Computed values

* Pca2₁ ZrO$_2$ with Ge on 6.25% and Ti on 6.25% of the cation sites, stress-free, one Zr$_{28}$Ge$_2$Ti$_2$O$_{64}$ SQS, monodomain, 1 = long axis, 3 = polarization direction with fluorite as the nonpolar reference: r2SCAN (remark: not checked against measurements; the polar phase is strongly distorted) d33,f (clamped film, along c) -6.04 pm/V